Simulation summary

formula; space group; method; net magnetic moment [μB per atom]
rubidium gold arsenide RbAu2As; I4_1/amd, tetragonal; r2SCAN+rVV10; 0.00